First-principles data

With HSE06-D3(BJ)//r²SCAN+rVV10, we obtain for the etch step HF(g) → F (on 1 Ga) + H (on 1 O) (HF splitting its H-F bond, starting over Ga and O) on a-InGaZnO4 surface, no adsorbates (periodic surface cell, 1.16 nm² in area) (remark: not checked against measurements; one patch of a glass that a learned potential made; other bonds change too) an energy of the lowest-lying product found for the same dissociation relative to the separated reactants (connectivity may differ from that written) of -1.66 eV.
Calculations on a Cl atom (in Cl2OV; bonded to V; one of 2 alike) of the adsorbed product of the step O-H* + VOCl3 → O-VOCl2* + HCl on α-cristobalite SiO2(101) surface with 4.9 single silanol groups per nm² (adsorbed at an areal density of 0.61/nm²) with HSE06 ΔSCF on r²SCAN+rVV10 geometries (remark: its lab check passed, but had no case like this; the product may have lower forms) yield a Cl 2p3/2 core ionization energy (relative to the vacuum level of the surface with no adsorbate, calibrated using one experimental peak) of 205.63 eV.
With HSE06 on r²SCAN+rVV10 geometries, we obtain for the 180° DW on (100) in o-HfO2 (Pca21) (-3% biaxial strain orthogonal to the polarization axis, tetragonal pattern maintained and polar layers in register) (remark: not checked against measurements) a calculated VBM–CBM gap (of a single domain, on the supercell's k-mesh) of 6.04 eV, a calculated VBM–CBM gap (with the walls, on the supercell's k-mesh) of 5.92 eV, a valence band maximum relative to that of a single domain of 0.03 eV and a CBM shift with respect to the single domain of -0.09 eV.
Calculations on CH3CH(CH3)C(CH3)CH3* on Ru(0001) with rev-vdW-DF2 (remark: this method missed its lab check; some starts fell apart, so it may be short-lived) yield a formation energy with CH4(g) and H2(g) as reference states of 3.17 eV.
With RPBE//rev-vdW-DF2, we obtain for the reaction CH3N(CH2)CH2* → CH3N(CH)CH2* + H* on Mo(110) an intrinsic activation energy of the surface step, from the adsorbed reactant of 0.64 eV.
Calculations on HfO2:Sr (Pca2₁, 3.12% cation-site substitution, 1.56% of O sites vacant for charge balance) ((001) epitaxial film, -1% biaxial strain, alloy modeled by one Hf31SrO63 SQS, polarization reversal of 32 formula units along the lowest path found without constraints) with r²SCAN+rVV10 yield a volume per cation site (TS) of 32.95 Å³ and a calculated VBM–CBM gap (at the transition state) of 4.29 eV.
Calculations on one Fe atom adsorbed on Si(111) with each topmost Si atom capped by a single H (reacted surface configurations included) with HSE06+D3(BJ)//r²SCAN+rVV10 (remark: the same calculation in r2SCAN+rVV10 missed its lab check; it reacts with the surface, and a lower structure may well be missing) yield an E_bind vs. free atom (> 0 if bound) of 1.41 eV.